Computed values

Calculations on a (010)-oriented surface of gersdorffite-Pca21 (nickel arsenide sulfide) (5.6 Å film) with BEEF-vdW yield a WF of 4.99 eV.

Calculations on the PtNi2CuAl4 (110) surface (No. 99) (8.2 Å film) with DFT-HSE06 yield a WF of 4.80 eV.